Al(NO3)(SeO4)·7H2O (P-1); r2SCAN+rVV10; EFG tensor eigenvalue Vzz for N: -0.42 ×10²¹ V/m²; (Vxx − Vyy)/Vzz at the N site: 0.26; magnitude of e²qQ/h at the N site: 0.207 MHz; max. NQR freq. (N): 0.168 MHz; EFG tensor eigenvalue Vzz for Al: 0.37 ×10²¹ V/m²; (Vxx − Vyy)/Vzz at the Al site: 0.78